Simulation summary

crystal & symmetry & case & method & calculated maximum gap around the Fermi energy [eV] & calculated E_LUMO − E_HOMO [eV] \\
\hline
LuBiO4 & C2/c & S substituting for O (3-fold site), 1 in 16 & HSE & 2.735 & 1.663 \\